DFT results

| crystal | system | theory | remark | result |
|---|---|---|---|---|
| otherwise H-covered Si(001)-2×1 | reaction Ga(CH3)2* + H* → GaCH3* + CH4(g) (elimination from an adsorbed fragment; the group's CH3 leaves with the other site's H) at the two atoms of one dimer (Ge-Ga(CH3)2 and Ge-H), 2.36 nm² cell | transition-state theory on rev-vdW-DF2//r2SCAN+rVV10 | not checked against measurements | log10 of the rate constant of crossing the barrier in s⁻¹ (400 °C) 0.5; log10 of the rate constant of crossing the barrier in s⁻¹ (600 °C) 3.2; log10 of the rate constant of crossing the barrier in s⁻¹ (800 °C) 5.0; log10 of the rate constant of crossing the barrier in s⁻¹ (1000 °C) 6.2 |
| OH-terminated α-cristobalite SiO2(101) with 4.9 OH nm⁻² as single silanols | reaction O-ZnCl* + H2O → O-Zn(OH)* + HCl (co-reactant's ligand exchange; following O-H* + ZnCl2 → O-ZnCl* + HCl; the grafted Zn is bonded to one O and one OH of the surface), calculated in a cell of 1.63 square nanometers | transition-state theory on HSE06-D3(BJ)//r2SCAN+rVV10 | r2SCAN+rVV10 missed its lab check on barriers; the products lie above the transition state | log10 of the rate constant of crossing the barrier in s⁻¹ (from the adsorbed state, 400 °C) 2.1 |
| Ge(111) with a monolayer of H (one on each outermost Ge atom) | etch step (*Ge)Ge(OH)3 + H2O(g) + NH3(g) → *GeH + Ge(OH)4(g) + NH3(g) (H2O breaking the last Ge-Ge back bond, with NH3 as the proton's relay; once the site has reacted with 2 H2O), computational cell spanning 1.25 nm² in the surface plane | transition-state theory on RPBE//r2SCAN+rVV10 | r2SCAN+rVV10 missed its lab check on barriers | log10 of the rate constant of crossing the barrier in s⁻¹ (from the adsorbed state, 25 °C) -8.4; log10 of the rate constant of crossing the barrier in s⁻¹ (from the adsorbed state, 250 °C) 0.1; log10 of the rate constant of crossing the barrier in s⁻¹ (from the adsorbed state, 600 °C) 4.5 |
| β-phase Si3N4(0001) at coverages of 6.0 NH2 nm⁻² and 6.0 NH nm⁻² | reaction N-H* + Pt(MeCp)Me3 → N-Pt(MeCp)Me2* + CH4 (first ligand exchange), calculated in a cell of 1.50 square nanometers | transition-state theory on rev-vdW-DF2//r2SCAN+rVV10 | r2SCAN+rVV10 missed its lab check on barriers | log10 of the rate constant of crossing the barrier in s⁻¹ (from the adsorbed state, 100 °C) -13.3; log10 of the rate constant of crossing the barrier in s⁻¹ (from the adsorbed state, 200 °C) -7.8; log10 of the rate constant of crossing the barrier in s⁻¹ (from the adsorbed state, 300 °C) -4.3; log10 of the rate constant of crossing the barrier in s⁻¹ (from the adsorbed state, 400 °C) -1.8 |